First-principles data

According to rev-vdW-DF2, TaCl5 on unpassivated, bare Al(111) (molecular adsorption, coverage 0.91 nm⁻²) has a d_min(Ta_ads-Al_surf) of 2.76 Å.